Computed values

With GGA-PBEsol, we obtain for neutral antisite silicon on the cobalt sublattice (SiCo) (site 2 of 2) in RuCo3Si8 (space group Fmmm) (relative to the pure elements, supercell of 24 atoms) an E_form of 1.8 eV.
Calculations on a neutral magnesium monovacancy (VMg) in Mg6GaO8 (space group Fm-3m) (relative to the pure elements, supercell of 30 atoms) with MACE-MPA-0 (machine-learned potential) yield an E_form of 8.9 eV.
Calculations on a neutral Te vacancy (site 5 of 8) in CdZnTe2 (space group R3m) (48-atom cell, from the pure elements) with PBEsol+D3(BJ) (remark: doubtful: it includes the strain energy of another functional's geometry) yield an E_form of 2.4 eV.
With SG4, we obtain for a neutral nitrogen monovacancy (VN) (site 2 of 3) in In8N3P2As3 (space group Pm) (relative to the pure elements, supercell of 32 atoms) (remark: doubtful: it includes the strain energy of another functional's geometry) an E_form of 0.1 eV.
With PET-OMat-S (machine-learned potential), we obtain for a neutral aluminum monovacancy (VAl) (site 5 of 6) in NiAgCu2Al6 (space group Cm) (relative to the pure elements, supercell of 30 atoms) an E_form of 0.8 eV.
With PET-OMAD-S (machine-learned potential), we obtain for neutral antisite gold on the zirconium sublattice (AuZr) in ZrAuGaSn (space group Pmmm) (relative to the pure elements, supercell of 32 atoms) an E_form of 2.4 eV.
Calculations on neutral antisite copper on the gallium sublattice (CuGa) (3-fold site) in Zr2Cu2Ga3 (space group P21/m) (relative to the pure elements, supercell of 28 atoms) with r2SCAN+D3(BJ)-ATM yield an E_form of 1.3 eV.
Calculations on neutral lithium at an interstitial site (Li_i) in Sn5Ge10Si (space group P3m1) (relative to the pure elements, supercell of 48 atoms) with optB88-vdW (remark: doubtful: it includes the strain energy of another functional's geometry) yield an E_form of -0.1 eV.
Calculations on neutral carbon at an interstitial site (C_i) in IrRh5S8 (space group I-4m2) (relative to the pure elements, supercell of 28 atoms) with GGA-PBEsol (remark: doubtful) yield an E_form of 2.7 eV.
With r²SCAN, we obtain for a neutral Au vacancy (13-fold site) in Au4Ag3Al (space group P4/mmm) (32-atom cell, from the pure elements) an E_form of 0.7 eV.
Calculations on a neutral Zn interstitial in LaScZn2 (space group P4/mmm) (32-atom cell, from the pure elements) with HSE (remark: doubtful: it includes the strain energy of another functional's geometry) yield an E_form of 1.8 eV.
With r²SCAN, we obtain for a neutral silver monovacancy (VAg) in Ba2SrAg2 (space group P4/mbm) (relative to the pure elements, supercell of 30 atoms) an E_form of 0.8 eV.
Calculations on a neutral Sn vacancy (site 2 of 3) in Sn3Si7 (space group Imm2) (30-atom cell, Sn-rich) with r2SCAN+SOC (remark: doubtful: it includes the strain energy of another functional's geometry) yield an E_form of 1.2 eV.
Calculations on neutral boron at an interstitial site (B_i) in Ni7Al (space group Fm-3m) (32-atom supercell, Al-rich conditions) with r²SCAN (remark: doubtful: the cell's symmetry or starting geometry may have kept it from a lower structure) yield an E_form of 0.6 eV.
With SOGGA, we obtain for neutral interstitial gallium (Ga_i) in YAu3Ga2 (space group P-1) (relative to the pure elements, supercell of 24 atoms) (remark: doubtful: it includes the strain energy of another functional's geometry) an E_form of 0.4 eV.
Calculations on a neutral selenium monovacancy (VSe) (site 1 of 3) in HfTaSe3Te (space group P3m1) (relative to the pure elements, supercell of 24 atoms) with PET-MAD-S 1.6 (machine-learned potential) (remark: doubtful: it includes the strain energy of another functional's geometry) yield an E_form of 3.9 eV.
With SOGGA11, we obtain for a neutral Se-on-S antisite (site 5 of 5) in HfSn3S5Se3 (space group Pm) (36-atom cell, from the pure elements) (remark: doubtful: it includes the strain energy of another functional's geometry) an E_form of 0.3 eV.
Calculations on a neutral gold monovacancy (VAu) (4-fold site) in Sr2Au3CuGa4 (space group C222) (relative to the pure elements, supercell of 30 atoms) with vdW-DF2 (remark: doubtful: it includes the strain energy of another functional's geometry) yield an E_form of -0.2 eV.
Calculations on neutral antisite gallium on the phosphorus sublattice (GaP) in Ga5PSb4 (space group I-4) (relative to the pure elements, supercell of 40 atoms) with DFT-LDA (remark: doubtful: it includes the strain energy of another functional's geometry) yield an E_form of 1.3 eV.
Calculations on neutral hydrogen at an interstitial site (H_i) in SrIrSi (space group P4/nmm) (relative to the pure elements, supercell of 24 atoms) with BEEF-vdW yield an E_form of -0.6 eV.
With DFT-LDA, we obtain for a neutral antimony monovacancy (VSb) (site 2 of 4) in In5Al2Sb7 (space group Imm2) (relative to the pure elements, supercell of 28 atoms) (remark: doubtful: it includes the strain energy of another functional's geometry) an E_form of 3.2 eV.
With r2SCAN+rVV10, we obtain for a neutral Sr vacancy in Li2SrAsH (space group Cmcm) (40-atom cell, from the pure elements) (remark: doubtful: it includes the strain energy of another functional's geometry) an E_form of 3.9 eV.
Calculations on neutral hydrogen at an interstitial site (H_i) in GaAlBi2 (space group R3m) (relative to the pure elements, supercell of 28 atoms) with GGA-PBEsol (remark: doubtful) yield an E_form of 1.0 eV.
Calculations on a neutral oxygen monovacancy (VO) (site 3 of 4) in CdZn6O7 (space group Imm2) (relative to the pure elements, supercell of 28 atoms) with r2SCAN+D3(BJ) yield an E_form of 3.6 eV.
Calculations on neutral antisite platinum on the selenium sublattice (PtSe) (site 1 of 4) in SnPt3Se8 (space group P-3m1) (relative to the pure elements, supercell of 36 atoms) with HSE06+D3(BJ) (remark: doubtful: it includes the strain energy of another functional's geometry) yield an E_form of 1.3 eV.
With r²SCAN, we obtain for a neutral germanium monovacancy (VGe) in Sc6Ge2PS3 (space group C2/m) (relative to the pure elements, supercell of 36 atoms) an E_form of 2.2 eV.
With r²SCAN, we obtain for a neutral Ba vacancy (6-fold site) in Ba4BiI5 (space group Immm) (30-atom cell, from the pure elements) an E_form of 4.2 eV.
Calculations on neutral antisite gallium on the selenium sublattice (GaSe) (site 1 of 2) in Y6GaAs2Se3 (space group C2/m) (relative to the pure elements, supercell of 36 atoms) with r2SCAN+SOC (remark: doubtful: it includes the strain energy of another functional's geometry) yield an E_form of 3.3 eV.
Calculations on neutral antisite phosphorus on the antimony sublattice (PSb) in Sr4SbP2 (space group I-42d) (relative to the pure elements, supercell of 28 atoms) with HSE (remark: doubtful: it includes the strain energy of another functional's geometry) yield an E_form of -0.1 eV.
Calculations on neutral antisite cobalt on the gallium sublattice (CoGa) (8-fold site) in FeCo4Ga3 (space group P4/mmm) (relative to the pure elements, supercell of 32 atoms) with PET-OMat-S (machine-learned potential) yield an E_form of 0.8 eV.
With MACE-MPA-0 (machine-learned potential), we obtain for neutral antisite selenium on the germanium sublattice (SeGe) (site 5 of 7) in Ge7S3Se2Te2 (space group Cm) (relative to the pure elements, supercell of 42 atoms) an E_form of 0.1 eV.
With PET-MAD-S 1.6 (machine-learned potential), we obtain for a neutral palladium monovacancy (VPd) (next to 4 Pd and 8 Pt) in IrPt4Pd3 (space group C2/m) (relative to the pure elements, supercell of 32 atoms) an E_form of 1.2 eV.